Within PBEsol, Si6C4SnGe (space group P1, No. 1) (remark: doubtful: the cell and its end members may not have kept one structure) is found to have an energy of mixing from Si3C2Ge and Si3C2Sn in the P21 structure of 15.83 meV/atom.